Mn2AlGaGe2 in Imma, spins alternating (110) planes by AM05 -> density of states within about 0.4 eV of the Fermi level 0.851 states/eV per atom, largest spin moment on one atom 2.138 μB
CrPd2 in Fmmm, No. 69 by PBEsol -> density of states within about 0.4 eV of the Fermi level 0.860 states/eV per atom, largest spin moment on one atom 2.424 μB
O2PbSr in P-3m1, No. 164 by MACE-MPA-0 (machine-learned potential) -> elastic constant C44 20.62 GPa, Poisson's ratio (Hill average) 0.353, longitudinal speed of sound in a polycrystal 3.805 km/s, transverse speed of sound in a polycrystal 1.811 km/s, elastic Debye temperature 232.0 K
Co2NiPd in P21/m, No. 11 by PBEsol+DMFT -> largest lasting moment of a d shell in the paramagnet 1.238 μB, largest instantaneous moment of a d shell 1.762 μB, mass enhancement of the quasiparticles 3.062
InMnPSr in P4/nmm, No. 129 by EV93 -> density of states within about 0.2 eV of the Fermi level 0.713 states/eV per atom, spin polarisation near the Fermi level -3.87 %, largest spin moment on one atom 3.630 μB
Ca2NiAu3Ga4 in P-4m2, +1.2% biaxial strain in the (100) plane by PBEsol -> density of states within about 0.2 eV of the Fermi level 0.476 states/eV per atom, mean in-plane stress, positive in tension 1.477 GPa
C6H2B2Cl2Se4 in P-1, No. 2 by r²SCAN+D3(BJ) -> density 2.621 g/cm³, mean distance to the nearest neighbour 1.528 Å, lattice constant a 4.104 Å, lattice constant b 7.308 Å, lattice constant c 10.39 Å, mean distance from the Se site to its 2 nearest neighbours 1.912 Å
Mo3Nb4V2 in P-3m1, No. 164, ε_biax = +2% in the (0001) plane by r²SCAN (remark: doubtful) -> energy relative to the unstrained cell 9.206 meV/atom
La2Zn5Sn3 in P-4m2, on the lattice of La2Zn5Ga3 by r²SCAN -> mean distance to the nearest neighbour 2.650 Å, mean distance from the Sn site to its first shell of neighbours 2.718 Å
La3CuPbS7 in P63 by HSE06 -> computed smallest direct gap 1.840 eV, shear modulus (Hill average) 21.40 GPa, Young's modulus (Hill average) 55.82 GPa, elastic constant C11 102.0 GPa, elastic constant C12 33.40 GPa, elastic constant C13 44.44 GPa
Hg2Pb4S5Se in P3m1, No. 156 by PET-OMat-S (machine-learned potential) -> volume 33 Å³/atom
Cu6O8Si in F-43m, No. 216 by HSE06 -> magnetic moment 0.4 μB/atom
CaINSr in P63mc, No. 186 by PBEsol (remark: without LO-TO splitting) -> highest zone-center phonon 438 cm-1
Mn3Ni4Pt4 in Immm, No. 71 by r²SCAN (remark: not the ground state) -> magnetic moment 1.4 μB/atom
Mn2S2SeSn in C2/m, No. 12 by HSE06 (remark: not the ground state) -> computed band gap 0.0 eV
PbSe6Sr5 in P-31m, No. 162 by WC (remark: doubtful: it includes the strain energy of another functional's geometry) -> formation energy -1.7 eV/atom
C6H9N3S2 in P21, No. 4, ε_biax = -1.5% in the (001) plane by rVV10 -> computed band gap 1.6 eV
AsGaNSb in Pmm2, No. 25 by r²SCAN -> volume 20 Å³/atom
chromium diarsenide (CrAs2) in Pnnm, No. 58 by r²SCAN (remark: not the ground state) -> magnetic moment 1.0 μB/atom
CuMg4O5 in I4/m, No. 87 by PBEsol+DMFT -> largest lasting moment of a d shell in the paramagnet 0.931 μB, largest instantaneous moment of a d shell 0.966 μB
PZT 50/50 (Pb2ZrTiO6) in Pmm2, No. 25, ε_biax = +0.75% in the (001) plane by PBE0 -> computed band gap 4.1 eV
tristrontium tungstate (Sr3WO6) in Fm-3m, No. 225, in the Ba3WO6 lattice by PBEsol -> computed band gap 2.6 eV
Hf2NiSi2 in C2/m, No. 12 by r²SCAN -> elastic Debye temperature 399.0 K
AgAlNiTa in F-43m, No. 216 by LDA -> density of states within about 0.2 eV of the Fermi level 0.525 states/eV per atom, mean Fermi velocity 4.491 10⁵ m/s
LaSiZr2 in Cmcm, No. 63 by MACE-MPA-0 (machine-learned potential) -> formation energy -0.5 eV/atom
Ag2As2BaCa in P-3m1, No. 164 by PET-OMat-S (machine-learned potential) -> volume 25 Å³/atom
C10H6Tl2F4N4 in C2/m, No. 12, at 3 gigapascals by rVV10 (remark: without LO-TO splitting) -> highest zone-center phonon 3213 cm-1
calcium metaborate (CaB2O4) in Cccm, No. 66 by PBEsol (remark: doubtful) -> hole mass (harmonic mean over directions) 1.356 m_e
Ge2S3Te, free-standing 2D crystal, in-plane ε_xx = ε_yy = -1.6% by PBEsol (remark: doubtful) -> work function 5.1 eV
PdSeSi in Pca21, No. 29, in the PdSiS lattice by PBEsol -> shear modulus (Hill average) 70.30 GPa, Young's modulus (Hill average) 187.7 GPa, Poisson's ratio (Hill average) 0.335, longitudinal speed of sound in a polycrystal 6.189 km/s, transverse speed of sound in a polycrystal 3.082 km/s
Hf4N3 in R-3m, No. 166, ε_biax = +3% in the (0001) plane by vdW-DF-cx -> computed band gap 0.0 eV
Hf2Te6Ti in C2/m, No. 12 by rev-vdW-DF2 -> mean distance from the Hf site to its 6 nearest neighbours 2.869 Å